Simulation summary

lithium iron(II) phosphate (space group Pnma)
functional: PBE+U
largest atomic spin magnetic moment: 3.760 μ_B
lab value: ordered moment 3.8 μB (olivine, for Fe, neutron diffraction)

ordered WS1.5Se0.5, sheet, +4% uniaxial strain along a shortest lattice vector, other dimensions held
functional: r²SCAN
remark: doubtful
conduction band minimum below the vacuum level: 4.02 eV